Calculations on the aqueous oxidation of the Ge-Ge bond of GeH(GeH3)(OH)-GeH3 (a cluster model of germanium) by H2O2 with HCl (3 further explicit waters, etchant at 1 mol/L, its parts already together, multistep oxidation) with ωB97M-V/SMD//B3LYP-D4 (remark: this method missed its lab check; ωB97M-V's barriers for Ge and SiGe are far above those from measured etch rates) yield a ΔG‡ at 25 °C (maximum rise in G from the reactants or any prior minimum) of 118.2 kJ/mol and a log10 of the Eyring rate constant per bond (s⁻¹) at 25 °C and 1 M preassociated etchant of -7.9.
With B3LYP-D4/C-PCM, we obtain for the second transition state in the aqueous cleavage of the Hf-O bond of Hf(OH)3-OZr(OH)3 (a cluster model of doped or mixed HfO2) by HF with H3O⁺ (3 further explicit waters, etchant at 1 mol/L, its parts already together, a path on which the metal first binds the new group; at this point: 2 H transfers) a magnitude of the imaginary wavenumber of 688 1/cm.
Calculations on Al-site Pd in ordered In0.5Al0.5P (No. 115) with r2SCAN (remark: this charge state isn't settled) yield a shortest Pd–P bond length, q = +1 of 2.32 angstrom, an off-centre displacement of the Pd atom at charge +1 of 0.24 angstrom, a shortest Pd–P bond length, q = 0 of 2.33 angstrom, an off-centre displacement of the Pd atom at charge 0 of 0.22 angstrom, a shortest Pd–P bond length, q = -1 of 2.37 angstrom and an off-centre displacement of the Pd atom at charge -1 of 0.01 angstrom.
With HSE06-D3(BJ)//r2SCAN+rVV10, we obtain for the reaction O-WF5* + MeNH2 → O-WF4(NHMe)* + HF (co-reactant's ligand exchange; following O-H* + WF6 → O-WF5* + HF; the grafted W is bonded to one O of the surface) on α-cristobalite SiO2(101) surface with 4.9 single silanol groups/nm² (cell area 1.63 nm²) (remark: not checked against measurements) an energy change on reactant adsorption (adsorbed minus separated) of -0.95 eV, a ΔE_rxn (separated reactants → separated products) of -0.11 eV, a reaction energy from isolated reactants to adsorbed products (before desorption) of -0.55 eV and a desorption energy of the gas-phase product of 0.44 eV.